First-principles data

bimolecular surface reaction of RuCl2(CO)3 and BH2 adsorbates to RuCl(CO)3 and BH2Cl adsorbates on the (0001) face of ruthenium | optB88-vdW//rev-vdW-DF2 (remark: this method puts whole depositions too far uphill) | surface reaction energy ΔE, each adsorbate in its own cell: -0.36 eV
surface step MoO2I2* + H* → MoO2I* + HI* on the (321) face of molybdenum | rev-vdW-DF2 (remark: this method puts whole depositions too far uphill) | surface reaction energy ΔE, each adsorbate in its own cell: 2.28 eV
methylated amorphous SiO2 (a model of SiOCH), with 2.8 Si-CH3 and 1.4 OH per nm², reaction O-H* + Ru(cymene)(chd) → O-Ru(chd)(cymene·H)* (Ru(cymene)(chd) = (1,3-cyclohexadiene)(p-cymene)ruthenium) at a full inhibitor layer of acetic acid (bound by AcOH + OH* → C2H3O2* + H2O; 0.7 per nm²), 1.45 nm² cell | ωB97M-V//r2SCAN+rVV10 (remark: not checked against measurements; one patch of a glass that a learned potential made; the slab may have a lower form) | energy of the adsorbed products relative to the separated reactants: 0.74 eV